Formula, Space group, System, Method, E_form [eV per atom]
Tl2TiO3, "Pnma, #62", -, r2SCAN+U, -2.08
La2YTe3, P-62m, -, r²SCAN, -1.67
HgIn2SnP4, "I-4, #82", -, HSE06, -0.18
Ti2V2W2MoZn, "P4mm, #99", -, LDA, -0.11
Tl2InTaS2, R3m, -, r2SCAN+rVV10, -0.64
FeSnSb, P4/mbm, -, r²SCAN, 0.18
As3Te4, "R-3m, #166", -, vdW-DF-cx, 0.03
Cs3BiTe3, "Pnma, #62", -, r2SCAN+rVV10, -0.96
orthorhombic perovskite ScAlO3, -, -, r²SCAN, -3.57
ordered Hg0.5Cd0.5As2, "F222, #22", -, r2SCANh, -0.06
Ti4NbN4, "I4/m, #87", -, r²SCAN, -1.71
CuZnFe2S4, "I-42m, #121", -, r²SCAN, -0.62
ordered Mg0.5Cd0.5I2, "I-4, #82", -, r2SCAN+rVV10, -0.91
ordered Ba0.125Sr0.875AcGaTiO6, "F-43m, #216", nonmagnetic calculation, PBE0, -3.06
CsK3O, Pnma, -, r²SCAN, -0.67
BF3, "Pm-3m, #221", -, r²SCAN, -2.09